formula  symmetry  system  theory  remark  result
NaGaAs  C2/m, no. 12  +1.12% shear strain between [001] and [010]  DFT (r2SCAN)  -  calculated energy band gap 0.4 eV
Cd2Mg3STe4  R3m  -  DFT (PBEsol)  -  ΔEf -0.7 eV/atom
PGaSO6  P312, no. 149  -  r2SCAN+D3(BJ)  -  atomic volume 9 Å³ per atom
Bi2O2S  P-3m1, no. 164  -  MACE-MPA-0 (machine-learned potential)  -  lowest optical-branch frequency at the BZ center (negative for an imaginary mode) 69.07 cm⁻¹
MgScPt  Cmcm, no. 63  -  DFT (r2SCAN)  -  lowest optical-branch frequency at the BZ center (negative for an imaginary mode) 71.89 cm⁻¹
BeZn5Se6  P3m1, no. 156  -  DFT (r2SCAN)  without LO-TO splitting  highest phonon wavenumber at q = 0 (without LO–TO splitting) 517 cm⁻¹
Sb2Ti4O11  C2/m  -  DFT (LDA)  -  atomic volume 12 Å³ per atom
BaSrN2Cl  P-1, no. 2  -  DFT (r2SCAN)  -  electronic DOS in a window of about ±0.4 eV centered on the Fermi energy 0.396 states/eV per atom; highest Γ-point phonon frequency of the simulation cell 1275 cm⁻¹; energy of mixing ΔE_mix (reference states: Sr2N2Cl and Ba2N2Cl, both in space group C2/c) 12.15 meV atom⁻¹
Cu2ZnSiO4  C2/m, no. 12  -  hybrid DFT (HSE06)  -  lowest optical-branch frequency at the BZ center (negative for an imaginary mode) 113.3 cm⁻¹
Pt4Ta3Nb  I4/mmm, no. 139  on the lattice of Pt4NbV3  DFT (r2SCAN)  without LO-TO splitting  highest phonon wavenumber at q = 0 (without LO–TO splitting) 281 cm⁻¹
PdAuNiSn2  P3m1, no. 156  +1% biaxial strain in the (10-10) plane, other dimensions held  BLYP  -  electronic DOS in a window of about ±0.2 eV centered on the Fermi energy 0.407 states/eV per atom
Pd2CoNi  C2/m, no. 12  -  DFT (r2SCAN)  -  net spin moment 0.8 Bohr magnetons per atom
Cd2Mg2HgZnS6  Cm, no. 8  -  DFT (PBEsol)  -  ΔEf -0.9 eV/atom
Ta3NbRh4In2  Amm2  +1.6% biaxial strain in the (010) plane  DFT (r2SCAN)  without LO-TO splitting  highest phonon wavenumber at q = 0 (without LO–TO splitting) 240 cm⁻¹
Ag2CaSnCl6  R3  -  hybrid DFT (HSE06)  -  calculated energy band gap 4.3 eV
B3N2As  P3m1  -  BEEF-vdW  -  atomic volume 8 Å³ per atom
ScZrPd4Ga2  P-6m2, no. 187  -  MACE-MPA-0 (machine-learned potential)  -  bulk modulus 126 GPa
Cd3Zn4Se7  R3m, no. 160  -1% biaxial strain in the (0001) plane  Stillinger-Weber (force field)  -  atomic volume 24 Å³ per atom
Zn4Cd2Te5Se  Cm, no. 8  -  PET-MAD-S 1.6 (machine-learned potential)  -  transverse wave speed cT in a polycrystalline solid 1.873 km/s; elastic-constant Debye temperature TD 201.6 K
Mg3NbSbO8  R3m, no. 160  -  DFT (LDA)  -  average high-frequency dielectric constant 3.644; mean long-wavelength refractive index 1.909; optical birefringence (extraordinary minus ordinary) 0.057
RbGeP  R3m, no. 160  -  DFT (LDA)  -  bulk modulus 41 GPa
Cs2CaCd2S4  C2/m, no. 12  on the lattice of Cs2CaCd2Se4  DFT (PBEsol)  without LO-TO splitting  highest phonon wavenumber at q = 0 (without LO–TO splitting) 276 cm⁻¹
Li2Zn2AsP  Cm  -1.2% uniaxial strain along [100]  DFT (PBEsol)  doubtful  average high-frequency dielectric constant 12.66; mean long-wavelength refractive index 3.558
CrRh3  Pm-3m, no. 221  -  SevenNet-l3i5 (machine-learned potential)  -  ΔEf -0.1 eV/atom
CoInO4  P2_1/c, no. 14  -  HISS  doubtful  calculated energy band gap 1.4 eV
CaRh2Ge2  I4/mmm, no. 139  -  hybrid DFT (HSE06)  -  ΔEf -1.0 eV/atom
RbVCl3  P6_3/mmc, no. 194  on the lattice of CsVCl3  MACE-MPA-0 (machine-learned potential)  without LO-TO splitting  highest phonon wavenumber at q = 0 (without LO–TO splitting) 248 cm⁻¹
MgCN2  P6_3/mmc, no. 194  +6.75% shear strain between [1-100] and [0001]  HISS  -  calculated energy band gap 5.7 eV
Ga2PN  P4/mmm, no. 123  -  GAM  -  electronic DOS in a window of about ±0.4 eV centered on the Fermi energy 0.433 states/eV per atom; highest Γ-point phonon frequency of the simulation cell 372.5 cm⁻¹
SbP3  R3  -  PBEsol on HSE06 bands + SOC  -  μn (directional avg., T = 300 K) 64.78 cm²/Vs; in-plane (basal) electron mobility at 300 K 35.76 cm²/Vs; electron mobility along the c axis at 300 K 122.8 cm²/Vs; Tr(μh)/3 at T = 300 K 78.21 cm²/Vs; μh,ab (300 K) 66.57 cm²/Vs; 300 K hole mobility along the crystallographic c axis 101.5 cm²/Vs
ZrSn2S4Se2  Cm, no. 8  -  DFT (LDA)  -  bulk modulus 37 GPa
YPd  Cmcm  +2.4% uniaxial strain along [010]  OFR2  -  atomic volume 22 Å³ per atom